Computed values

Formula & Symmetry & Case & Functional & Result \\
\hline
tetragonal ordered AlAs0.4Sb0.6 & No. 119 & under biaxial strain of -2% in the (001) plane & r²SCAN & cell volume per atom 26 A^3/atom \\
orthorhombic Ga2InSi & No. 47 & - & TM & theoretical electronic band gap 0.0 eV \\